## (1 0 -2)-oriented YP2 surface (P2_1/c, monoclinic)
r2SCAN+rVV10 results
work function: 4.4 eV

## (0001)-oriented Te5O12F6 surface (P-3, trigonal)
HSE06, with the vacuum from r2SCAN+rVV10 results
ionisation energy by HSE06: 10.80 eV
electron affinity by HSE06: 7.37 eV

## Cs2Al2O(PO4)2 (P-1, triclinic)
DFT (r2SCAN) results
calculated band gap: 5.8 eV

## AcPaO4 (I4_1/a, tetragonal)
DFT (r2SCAN) results
net moment: 0.0 μB per atom